DFT results

Formula & Case & Functional & Remark & Common logarithm of the forward reaction rate coefficient (per second, from the adsorbed state) at 250 °C \\
\hline
methylated amorphous SiO2 (a model of SiOCH), with 2.8 Si-CH3 and 1.4 OH per nm² & reaction Hacac → acac* + H* (by O-H scission, opening one of the surface's Si-O bonds; Hacac = acetylacetone (enol)), 1.45 nm² cell, gas at 10 Pa & transition-state theory on HSE06-D3(BJ)//r²SCAN+rVV10 & r2SCAN+rVV10 missed its lab check on sticking probabilities; a lower path may exist; one patch of a glass that a learned potential made; the slab may have a lower form; with estimated vibrations & -4.7 \\
a-Si$_{3}$N$_{4}$ with 4.3 NH$_{2}$/nm² and 4.3 NH/nm² & reaction N-H* + Mo(cht)(CO)3 → N-Mo(CO)3(cht·H)* (Mo(cht)(CO)3 = tricarbonyl(cycloheptatriene)molybdenum), 1.16 nm² periodic slab, gas held at 10 Pa & transition-state theory on ωB97M-V//r²SCAN+rVV10 & r2SCAN+rVV10 missed its lab check on sticking probabilities; a higher saddle may lie on the way; a lower path may exist; its edge-sharing tetrahedra may be unusually reactive; one patch of a glass that a learned potential made; the slab has a lower form; with estimated vibrations & -6.0 \\